Crystal & Symmetry & System & Theory & Remark & Result \\
\hline
ZrGeO4 & I41/a & - & r²SCAN & - & hole polaron level depth (ε$_{pol}$ − E$_{VBM}$) 1.47 eV; self-trapped hole (STH) binding energy 0.47 eV; depth of the self-trapped hole level on O 1.47 eV \\
Rh$_5$Ru$_3$ & Pmm2 & - & r²SCAN & - & mass density 12.44 g cm⁻³; formation energy with respect to competing phases 19 meV per atom; atomization energy per atom 5.75 eV atom⁻¹; density of states at the Fermi level 1.12 per eV per atom \\
Sr$_2$OCN$_2$ & R-3m & - & HSE & - & calculated minimum vertical gap between the valence and conduction bands 5.05 eV \\
W$_2$MnLi$_2$O$_8$ & P-1 & - & r²SCAN+U & - & incompressibility 110 GPa \\
PbCu16Cd7Si8S32 & Cm & (100) surface & r²SCAN & - & surface energy per unit area 0.2 J/m2 \\
ordered Sn$_{0.5}$Ge$_{0.25}$Si$_{0.25}$ & I-42d & - & HSE & - & V/N 28 A^3/atom \\
Y4BeI5 & C2/m & - & r²SCAN & - & incompressibility 25 GPa \\
IrNiPr$_2$ & P2$_1$/m & - & r²SCAN & 4f moments left out & magnetic moment per atom 0.0 μB/atom \\
(01-12)-oriented Ba$_3$SeO$_6$ surface & R-3 & - & r²SCAN & - & surface energy per unit area 0.7 J/m2 \\
BaCa2O3 & P-3m1 & Ag on Ca's site & the study of a defect (r²SCAN, against HSE06's band edges) & - & formation energy of the defect with the Fermi level at mid-gap, under growth conditions that favour it 0.82 eV; ΔH$_f$ of the defect at E$_F$ = E$_{VBM}$ + E$_g$/2 on its energetically preferred site, in its most favorable growth limit 0.82 eV \\
V$_2$Zr$_2$C$_3$ & C2/m & O at infinite dilution & r²SCAN & - & heat of solution of oxygen on the carbon sublattice -4.84 eV; solution energy of O on the C site at saturation 0.94 eV; change in supercell volume on replacing one carbon atom with oxygen -1.7 Å^3 \\
(0 0 1)-oriented CuHfGeAs surface & P4/nmm & - & the study of adsorption in HSE06 (starting from r²SCAN's structures) & on one of two sides that nearly tie & ΔE_H* (HSE06) -0.55 eV \\
GdCuO2 & R-3m & - & r²SCAN+U & - & E$_{form}$ -2.6 eV atom⁻¹ \\
(1 0 2)-oriented Bi$_2$GaBa surface & I4/mmm & - & r²SCAN+rVV10 & - & surface energy per unit area 0.5 J/m2 \\
GaCuPd$_3$ & Cmcm & - & r²SCAN & - & magnetic moment per atom 0.0 μB/atom \\
Ti$_3$Pb$_2$O$_8$ & C2/m & Ni$_{i}$ center & the study of a defect (r²SCAN+rVV10, against HSE06's band edges) & - & formation energy of the defect with the Fermi level at mid-gap, under growth conditions that favour it 0.32 eV; interstitial E$_f$ at E$_F$ = E$_g$/2 (elemental chemical potential) 0.32 eV \\